Calculated properties

Co3Al2Se6 [R3, No. 146], ↑↑ spin arrangement
functional: v2-sregTM
net spin moment: 0.6 μB per atom

AgIn8Bi2 [C2/m, No. 12]
functional: r²SCAN
electronic density of states near the Fermi level (within about 0.4 eV): 0.423 states/eV per atom

FePt3 [I4/mmm], +1.5% biaxial strain in the (001) plane
functional: GGA-PBEsol
remark: doubtful
MAE per atom (> 0 for easy axis): -0.232 meV atom⁻¹
MAE per unit volume (positive for easy-axis anisotropy): -2.567 MJ/m³
measured: FePt3 (chemically disordered, Fm-3m): magnetic anisotropy constant 0.006 MJ/m³ (film, uniaxial Ku, disordered by ion irradiation)

RuNi5Cu2 [P-6m2, No. 187], at 10 GPa
functional: AM05
net spin moment: 0.3 μB per atom

PbMgSeTe [P4mm, No. 99]
functional: GGA-PBEsol
frequency of the lowest Γ-point optical mode (negative values denote imaginary frequencies): -85.11 cm-1

FeAuBi4 [P2/m, No. 10]
functional: r²SCAN
calculated E_g: 0.0 eV

NbIrCuAl [P-43m, No. 215]
functional: r²SCAN
mass density: 10.44 g cm⁻³
average nearest-neighbor distance ⟨d_NN⟩: 2.529 angstrom
a: 6.205 angstrom

Gd4BiSbS4 [P4/mmm, No. 123]
functional: MACE-MPA-0 (machine-learned potential)
E_form: -1.3 eV per atom

InBiSe2 [P4/mmm, No. 123]
functional: HSE
remark: doubtful
electronic density of states near the Fermi level (within about 0.2 eV): 0.378 states/eV per atom
average Fermi velocity: 5.338 10⁵ m/s

SrPdGa [P-62m, No. 189]
functional: GGA-PBEsol
average volume per atom: 21 A^3/atom

Ga8P7Sb [I-42m, No. 121]
functional: GFN1-xTB (tight binding)
average volume per atom: 23 A^3/atom

C12H16CdN2S8 [C2/m], +0.8% biaxial strain in the (010) plane
functional: r²SCAN+D3(BJ)
effective mass of electrons: 1.83 mₑ

RuRh2Al3 [P-3m1, No. 164]
functional: GGA-PBEsol
frequency of the lowest Γ-point optical mode (negative values denote imaginary frequencies): 186.8 cm-1

Zr4Ir4Si3Ge [Pm], -1.5% uniaxial strain along [100]
functional: MACE-MPA-0 (machine-learned potential)
strain energy: 2.329 meV atom⁻¹
uniaxial stress σ (positive in tension): -3.011 GPa

Cd2ZnSe2Te [I-4m2, No. 119]
functional: Stillinger-Weber (force field)
remark: without LO-TO splitting
top zone-centre optical mode: 303 cm-1

Y2Pt3Pd3 [Pmmm, No. 47], in the unit cell of Sc2Pt3Pd3
functional: LAK
electronic density of states near the Fermi level (within about 0.2 eV): 0.567 states/eV per atom